Computed values

According to PBEsol, a neutral Al-on-As antisite defect (next to 2 Al and 2 Ga) in orthorhombic Ga₃AlAs₄ [#25] (supercell of 32 atoms) (remark: doubtful: the moment doesn't fit the electron count, so bands are partly filled on this k-mesh) has a total spin moment ms of the cell of 0.889 μ_B and a maximum local spin moment of 0.085 μ_B. At the TM level, Ge substituting for Ga (site 3 of 5) in Ga5Al2P3Sb4 [Cm] (1 in 15) (remark: doubtful) shows a total spin moment ms of the cell of 0.369 μ_B and a maximum local spin moment of 0.041 μ_B. According to PBEsol+D3(BJ), a neutral missing Mg atom in triclinic Mg₂CuAs₂O₈ [#2] (supercell of 26 atoms) has a total spin moment ms of the cell of 0.000 μ_B and a maximum local spin moment of 0.000 μ_B. At the r2SCAN level, a neutral Ti vacancy in Ba3ZrTi2O9 [P-3m1] (30-atom cell) shows a total spin moment ms of the cell of 4 μ_B and a maximum local spin moment of 0.619 μ_B. According to r2SCAN, an In substitutional on Sn in triclinic Pb₈Sn₂S₅Se₅ [#2] (1 in every 4 substituted) (remark: doubtful: the moment doesn't fit the electron count, so bands are partly filled on this k-mesh) has a total spin moment ms of the cell of 0.556 μ_B and a maximum local spin moment of 0.126 μ_B. According to TASK, a W substitutional on Ba in NiAs-type barium oxide [#194] (1 in every 18 substituted) (remark: doubtful: the moment doesn't fit the electron count, so bands are partly filled on this k-mesh) has a total spin moment ms of the cell of 3.249 μ_B and a maximum local spin moment of 1.871 μ_B. At the LDA level, a Pb substitutional on Tl (site 1 of 2) in tetragonal Tl₆SBr₄ [#128] (1 in every 24 substituted) (remark: doubtful) shows a total spin moment ms of the cell of 0.003 μ_B and a maximum local spin moment of 0.000 μ_B. According to WC, a Co substitutional on Hg in tiemannite (mercury selenide) (12.5% Co doping) has a total spin moment ms of the cell of 2.969 μ_B and a maximum local spin moment of 2.360 μ_B. At the PBEsol level, Al substituting for Te in BaH2TeO2F4 [Pmn21] (1 in 4) shows a total spin moment ms of the cell of 1 μ_B and a maximum local spin moment of 0.160 μ_B. According to PBEsol, a neutral Co-on-Ag antisite in Mo6CoAg [Pm-3] (32-atom cell) (remark: doubtful) has a total spin moment ms of the cell of 6.534 μ_B. At the r2SCAN level, a Ba substitutional on Cs (site 1 of 2) in tetragonal Cs₃ReO₄ [#121] (1 in every 12 substituted) shows a total spin moment ms of the cell of 0.999 μ_B and a maximum local spin moment of 0.373 μ_B. At the rVV10 level, a neutral F vacancy (site 5 of 6) in BaBi2F12 [P-1] (30-atom cell) shows a total spin moment ms of the cell of 1 μ_B and a maximum local spin moment of 0.223 μ_B.